| compound | method | remark | energy of the singlet relative to the triplet [kJ/mol] |
|---|---|---|---|
| gaseous Mo(EtCp)2 | PBE0-D3(BJ)//ωB97X-D3(BJ) | the singlet is spin-contaminated, so the true gap may be twice this | 30.3 |